{"compound": "Ag2CoO4Sn", "space_group": "C2/m", "system": "spins ferromagnetic", "method": "r2SCAN", "remark": "doubtful", "density of states within about 0.4 eV of the Fermi level [states/eV per atom]": 0.073, "spin polarisation near the Fermi level [%]": -62.82}
{"compound": "CoNi4Si10", "space_group": "R-3m", "system": "-0.75% uniaxial strain along [0001]", "method": "rev-vdW-DF2", "density of states within about 0.4 eV of the Fermi level [states/eV per atom]": 0.241}